hexagonal MoH2S2 in P-6m2, no. 187
functional: HSE06
computed least direct gap: 2.16 eV

orthorhombic PdF4 in Cmce, no. 64
functional: r2SCAN
density: 4.93 g/cm³
cohesive energy: 2.80 eV/atom
states at Fermi level: 0.33 per eV per atom

monoclinic Hg3S2 in C2/m, no. 12
functional: HSE06+D3
computed band gap: 0.94 eV

AlMoO3 in R-3
functional: HSE06
volume: 9.8 Å³/atom

rhombohedral LaAuO2 in R-3m, no. 166
functional: r2SCAN
volume: 19.4 Å³/atom

hexagonal YRe3B4 in P6_3/m, no. 176
functional: PBE
volume: 11.3 Å³/atom

NbFe3Al6 in Pmm2
functional: r2SCAN
computed band gap: 0.00 eV

Y2Cu2BeSi3 in Amm2
functional: r2SCAN
net moment: 0.00 μB/atom

TbCl2F in C2/c
functional: r2SCAN
energy of formation: -3.26 eV/atom

orthorhombic CaMgSn in Pnma, no. 62
functional: r2SCAN
density: 3.76 g/cm³
cohesive energy: 3.00 eV/atom
states at Fermi level: 0.04 per eV per atom

monoclinic Cs2RbCrO4 in P2_1, no. 4
functional: r2SCAN
density: 4.43 g/cm³
energy above competing phases: 3 meV/atom
cohesive energy: 4.13 eV/atom

hexagonal KCrO2 in P6_3mc, no. 186
functional: PBE
largest atomic moment: 2.39 μB
magnetisation: 0.00 T
lead of parallel spins over the best other order: -27 meV per magnetic atom

tetragonal LuZr5CdIn in P4/mmm, no. 123
functional: r2SCAN+rVV10
remark: the magnetic order is undecided
largest atomic moment: 0.10 μB
magnetisation: 0.03 T
size of the spin polarisation at Fermi level: 7 %
lead of parallel spins over the best other order: 1 meV per magnetic atom

trigonal CaHgI3 in P-31m, no. 162
functional: r2SCAN+rVV10
energy of formation: -1.12 eV/atom

LuMoO4(OH) in P-1
functional: r2SCAN
computed least direct gap: 3.78 eV

CdI2-type MgI2
functional: r2SCAN+rVV10
energy of formation: -1.22 eV/atom
experiment: formation enthalpy -367 kJ/mol (298 K)